Calculated properties

r2SCAN+rVV10+SOC gives orthorhombic Pb2 Se3 Sn2 Te1 in Amm2, #38 a calculated band gap of 0.16 eV.

r²SCAN gives tetragonal C5 Hf1 Ta3 W1 in I4mm, #107 a formation enthalpy of -0.62 eV/atom.

r²SCAN predicts that tetragonal Au5 Co1(110) surface in P4/mmm, #123 (8.1-Å-thick slab) has a vacuum work function of 4.97 eV.

HISS gives trigonal As2 Yb1 Zn2(11-20) surface in P-3m1, #164 (8.3-Å-thick slab) a calculated band gap of 1.53 eV.